DFT results

Within HISS, Al2PtNb (Cmmm, orthorhombic) is found to have a density of states N(E) averaged over approximately EF ± 0.4 eV of 0.332 states/eV per atom.
Within DFT-HSE06, MoNbTi2N2 (P4mm, tetragonal) is found to have a density of states N(E) averaged over approximately EF ± 0.4 eV of 0.360 states/eV per atom and a Γ-point frequency of the computational cell's topmost phonon branch of 695.3 cm-1.
Within HISS, AuPd2W3Hf6 (Cmmm, orthorhombic) is found to have a density of states N(E) averaged over approximately EF ± 0.4 eV of 0.572 states/eV per atom and a formation energy referenced to the P4/mmm phases of Hf2WPd and Hf2WAu of 8.038 meV/atom.
Nb2ZrN3 (P-6m2, hexagonal) was studied in GAM, where its density of states N(E) averaged over approximately EF ± 0.4 eV equals 0.327 states/eV per atom.
Within DFT-PBEsol, ordered CoSn0.25Si1.75 (P-43m, cubic) is found to have a density of states N(E) averaged over approximately EF ± 0.4 eV of 0.351 states/eV per atom, a Γ-point frequency of the computational cell's topmost phonon branch of 386.3 cm-1 and a formation energy referenced to the Fm-3m phases of CoSi2 and CoSn2 of 86.29 meV/atom.
Within DFT (LDA), CdZnCa8Ba2 (I4/mmm, tetragonal) is found to have a density of states N(E) averaged over approximately EF ± 0.4 eV of 1.222 states/eV per atom.
Within SOGGA, ZrMo3Se8 (P-3m1, trigonal) (on the lattice of Hf3ZrSe8) is found to have a density of states N(E) averaged over approximately EF ± 0.4 eV of 0.825 states/eV per atom and a highest spin moment of any atom of 0.000 μB.
ordered Sn0.5Ge0.5 (Cm, monoclinic) was studied in DFT (LDA), where its density of states N(E) averaged over approximately EF ± 0.4 eV equals 0.072 states/eV per atom.